tetragonal Cu₂PtAl [I-4m2] / DFT (r2SCAN) / mean Bader basin volume V_Bader of Cu: 11.9 Å^3 / mean Bader basin volume V_Bader of Pt: 22.2 Å^3 / mean Bader basin volume V_Bader of Al: 5.8 Å^3
K3Na2CuF9 [P21/m] / DFT (r2SCAN) / mean Bader basin volume V_Bader of K: 19.2 Å^3 / mean Bader basin volume V_Bader of Na: 7.3 Å^3 / mean Bader basin volume V_Bader of Cu: 6.8 Å^3 / mean Bader basin volume V_Bader of F: 15.1 Å^3
orthorhombic MgGa₃ [Pmm2] / DFT (r2SCAN) / mean Bader basin volume V_Bader of Mg: 6.5 Å^3 / mean Bader basin volume V_Bader of Ga: 22.2 Å^3
triclinic V₄Si₄O₁₃ [P-1] / r²SCAN+U / mean Bader basin volume V_Bader of V: 9.7 Å^3 / mean Bader basin volume V_Bader of Si: 2.8 Å^3 / mean Bader basin volume V_Bader of O: 14.4 Å^3
tetragonal ordered Au₃In₀.₅Ga₀.₅ [P4/mmm] / DFT (r2SCAN) / mean Bader basin volume V_Bader of Au: 19.0 Å^3 / mean Bader basin volume V_Bader of In: 15.4 Å^3 / mean Bader basin volume V_Bader of Ga: 13.2 Å^3
tetragonal Ba₂Pt₄In₃Sn [P-4m2] / DFT (r2SCAN) / mean Bader basin volume V_Bader of Ba: 25.8 Å^3 / mean Bader basin volume V_Bader of Pt: 27.8 Å^3 / mean Bader basin volume V_Bader of In: 19.9 Å^3 / mean Bader basin volume V_Bader of Sn: 22.5 Å^3
rhombohedral K₂PdTe₃O₁₂ [R-3m] / DFT (r2SCAN) / mean Bader basin volume V_Bader of K: 22.3 Å^3 / mean Bader basin volume V_Bader of Pd: 10.9 Å^3 / mean Bader basin volume V_Bader of Te: 8.5 Å^3 / mean Bader basin volume V_Bader of O: 14.5 Å^3
monoclinic BiSn₂Cl₇ [C2/c] / r²SCAN+rVV10 / mean Bader basin volume V_Bader of Bi: 22.4 Å^3 / mean Bader basin volume V_Bader of Sn: 26.7 Å^3 / mean Bader basin volume V_Bader of Cl: 29.1 Å^3